According to HSE06 hybrid DFT, SrPbSe2 (R-3m) has an assured complexity factor of the holes in HSE06 of 0.9, an assured density-of-states mass of the holes in HSE06 of 0.33 mₑ, a complexity factor of the electrons in HSE06 of 1.1, an electron mass in HSE06, in the lightest direction of 0.19 mₑ, an electron mass in HSE06, in the heaviest direction of 0.69 mₑ and a least vertical distance from the electrons' band to the next, near its edge, in HSE06 of 1.43 eV.
At the HSE06 hybrid DFT level, Tl8CaO5 (R-3m) (carriers: both) shows an assured complexity factor of the holes in HSE06 of 5.6, a least vertical distance from the holes' band to the next, near its edge, in HSE06 of 0.16 eV and a mean mass of the heavier carrier in HSE06 of 0.97 mₑ.
According to HSE06 hybrid DFT, chalcopyrite-type zinc germanium phosphide has an assured complexity factor of the holes in HSE06 of 1.2, an assured density-of-states mass of the holes in HSE06 of 0.49 mₑ, a complexity factor of the electrons in HSE06 of 4.2, an electron mass in HSE06, in the lightest direction of 0.30 mₑ, an electron mass in HSE06, in the heaviest direction of 0.45 mₑ and a least vertical distance from the electrons' band to the next, near its edge, in HSE06 of 0.00 eV.